Simulation summary

## ordered Sn₀.₅Si₀.₅ (space group Pmma, orthorhombic), (001) surface, 12.2 Å slab, dangling bonds saturated with H
PET-OMat-S (machine-learned potential) results
surface energy referenced to the bulk and molecular H₂: 0.787 J/m²

## Rh, (311) film, about 11 Å thick, with Co for the outermost Rh
GGA-PBEsol results
mean nearest-neighbour distance: 2.546 Å
vertical distance between the top and bottom atoms: 9.679 Å
nearest-neighbor distance between a substituted site and the rest of the film: 2.458 Å

## GeTe (germanium monotelluride), (100) slab, thickness t ≈ 12 Å
GGA-PBE results
remark: doubtful
theoretical Eg (direct): 0.396 eV

## CdZn2O3 (space group C2)
MACE-MPA-0 (machine-learned potential) results
volume per atom: 13.8 A^3/atom

## WC-type NbN (space group P-6m2), (11-20) surface, 10.3 Å film
GGA-PBE results
mean nearest-neighbour distance: 2.171 Å
film thickness measured between the outermost atomic centers: 8.688 Å
shortest interatomic contact: 2.058 Å

## ordered Mg₀.₅Cd₀.₅Te (space group P3m1, trigonal), (11-20) surface, 6.9-Å-thick slab
PBE0@PBE results
ionization potential: 6.44 eV

## ordered PbTe₀.₅S₀.₅ (space group P4/mmm, tetragonal), (110) surface, 12.6-Å-thick slab
PET-OMat-S (machine-learned potential) results
E_surf: 0.03 J/m²

## AlB₂P₂As (space group P3m1, trigonal)
PET-OMAD-S (machine-learned potential) results
lowest Γ-point phonon frequency excluding acoustic modes (imaginary reported as negative): 95.71 1/cm

## ordered Sn₀.₂Si₀.₈ (space group C2, monoclinic)
GFN1-xTB (tight binding) results
Γ-point frequency of the computational cell's topmost phonon branch: 478.7 1/cm

## HfGe2N4 (space group R3m), neutral Hf vacancy (4-fold site), 28-atom cell, from the pure elements
GGA-PBEsol results
remark: doubtful
energy of formation: 11.53 eV

## MgTaNbO₆ (space group P-42₁m, tetragonal)
GGA-PBEsol results
remark: without LO-TO splitting
highest optical phonon frequency at Γ: 870 1/cm

## KAlTe₂ (space group I4/mcm, tetragonal)
GGA-PBEsol results
lattice parameter a: 8.505 Å
lattice constant c: 6.902 Å
ρ: 4.275 g/cm³
mean nearest-neighbour distance: 2.852 Å
mean bond length at the Al site for 4-fold coordination: 2.653 Å